First-principles data

## Bi$_{2}$LaMg [No. 129]
r²SCAN+rVV10 results
magnetisation μ$_{0M}$: 0.043 T
spin polarization ratio at the Fermi level: 39 %

## InO$_{6}$V$_{2}$ [No. 5]
r²SCAN+U results
magnetisation μ$_{0M}$: 0.12 T

## BaBe$_{2}$F$_{8}$V [No. 148]
r²SCAN+U results
magnetisation μ$_{0M}$: 0.24 T

## HfInIrRh [No. 216]
r2SCAN meta-GGA results
magnetisation μ$_{0M}$: 0.073 T
spin polarization ratio at the Fermi level: -27 %